formula	symmetry	method	elastic shear modulus [GPa]	modulus of elasticity [GPa]
NbNCl2	C2/m	r2SCAN+rVV10	18	44
ZrS3	P21/m	r2SCAN+rVV10	26	65
InNbNi₂	Fm3̄m	r2SCAN	58	157
W₈AgCa₅Ba₂O₃₂	P1	r2SCAN+U+rVV10	30	80
Ga₂SiS₂	P3̄m1	r2SCAN+D4	24	60
GaSiO3	P-31m	r2SCAN	80	205
InLuF₆	R3̄	r2SCAN	17	30
Si7C3O2N4	Cmc21	r2SCAN	117	279
Hf6Sn3C4	P-6m2	PBEsol	97	239
Ca₂LiIBr₂ClF	P1̄	r2SCAN+rVV10	7	18
CsMnO₄ (cesium permanganate)	Pnma	r2SCAN+rVV10	8	21
VNbC₂	P6₃/mmc	r2SCAN	196	486